DFT results

Within r2SCAN+D3(BJ)-ATM, the point defect S_Br in PdSe6Br2 (space group No. 2) (1 in 6) (remark: doubtful: it includes the strain energy of another functional's geometry) is found to have a substitution energy of 1.11 eV.
The (010) surface of GaAlAsSb (space group Pmm2) (10.5 Å film) was studied in PBEsol, where its ionization potential equals 4.71 eV.
Within r2SCAN, the (101) surface of BaSc2As2 (space group No. 139) (8.3 Å film) is found to have a work function of 3.08 eV.
Within r2SCAN+D3(BJ)-ATM+SOC, the (001) surface of In2Al (space group No. 15) (11.1 Å film) is found to have a work function of 4.02 eV.
The (100) surface of ZrNi5B2 (space group No. 71) (5.1 Å film) was studied in r2SCAN, where its work function equals 4.46 eV.
The point defect Bi_Pt in PtCu3 (space group No. 221) (1 in 8) was studied in PBEsol, where its density of states within about 0.4 eV of the Fermi level equals 0.337 states/eV per atom.
Within PBEsol+D3(BJ), a neutral Cl interstitial in La2H2Cl3I (space group P3m1) (32-atom cell, from the pure elements) (remark: doubtful: it includes the strain energy of another functional's geometry) is found to have a formation energy of 0.72 eV.
The point defect Ge_Al (site 4 of 4) in InAl2P3 (space group No. 156) (1 in 16) was studied in SCAN+rVV10 (remark: doubtful: it includes the strain energy of another functional's geometry), where its substitution energy equals 2.11 eV.
Within PBEsol, the neutral point defect Vac_Se (site 1 of 2) in LaMn4Se8 (space group No. 166) (26-atom cell) is found to have a density of states within about 0.4 eV of the Fermi level of 0.734 states/eV per atom, a spin polarisation near the Fermi level of -18.34 %, a net spin moment of the cell of 18.24 μB and a largest spin moment on one atom of 2.486 μB.
Within r2SCAN, In6Ga6PN9As2 (space group No. 6) (close pair) is found to have a computed gap between filled and empty levels of 0.000 eV.
ThRh2B2C (space group No. 139) was studied in PBEsol, where its lowest optical phonon at the zone centre (negative if imaginary) equals 97.30 cm⁻¹.
The (110) surface of Rb5Cl4I (space group No. 12) (13.4 Å film) was studied in PBEsol, where its surface energy equals 0.26 J/m².
Within r2SCAN+D3(BJ), an atomically thin sheet of Pd3NiSe8 (space group No. 12) (2 layers) is found to have a mean distance to the nearest neighbour of 2.435 Å, a height between the outermost atoms of 7.694 Å and a mean spacing of the layers of 4.994 Å.
Ti4Cu3O12 (space group No. 204) was studied in SOGGA11, where its density of states within about 0.4 eV of the Fermi level equals 0.333 states/eV per atom.
Within PBEsol, As substituting for Ge (site 2 of 2) in Mo12PtGe3 (space group Pmmm) (1 in 6) is found to have a density of states within about 0.4 eV of the Fermi level of 0.529 states/eV per atom.
Within PBEsol, Hf2NiCu3Al2 (space group No. 156) (remark: without LO-TO splitting) is found to have a highest zone-center phonon frequency of 341 cm⁻¹.
Within PET-OMAD-S+D3(BJ) (machine-learned potential), InSnI3 (space group No. 12) (remark: doubtful: it relaxed to a cell whose proportions differ from the given one's by over 8%) is found to have a shear modulus (Hill average) of 8.38 GPa, a Young's modulus (Hill average) of 22.04 GPa, a Poisson's ratio (Hill average) of 0.315, a longitudinal speed of sound in a polycrystal of 2.313 km/s, a transverse speed of sound in a polycrystal of 1.202 km/s and an elastic Debye temperature of 122.2 K.
Neutral antisite vanadium on the W sublattice in ZrV4W (space group No. 216) (24-atom cell) was studied in TASK, where its density of states within about 0.4 eV of the Fermi level equals 1.319 states/eV per atom.
A neutral I vacancy (site 4 of 4) in Pb2AuI7 (space group P-1) (30-atom cell, from the pure elements) was studied in SOGGA (remark: doubtful: it includes the strain energy of another functional's geometry), where its formation energy equals 1.28 eV.
The (10-10) surface of Cd3S2Se (space group No. 186) (10.9 Å film) was studied in PBEsol, where its surface energy equals 0.35 J/m².
V3Ag2 (space group No. 139) was studied in MS-PBEl, where its density of states within about 0.4 eV of the Fermi level equals 0.781 states/eV per atom.
The neutral point defect Al_Pd in Ca2Pt3PdAl4 (space group No. 115) (40-atom cell, from the pure elements) was studied in PET-OMat-S (machine-learned potential), where its formation energy equals 1.40 eV.
The neutral point defect Vac_Mn in MnCu3Al4 (space group No. 123) (32-atom cell, from the pure elements) was studied in PET-OMat-S (machine-learned potential), where its formation energy equals 1.08 eV.
The (001) surface of YbAu3 (space group Pmmn) (10.4 Å film) was studied in PBEsol (remark: doubtful), where its density of states within about 0.2 eV of the Fermi level equals 2.606 states/eV per atom.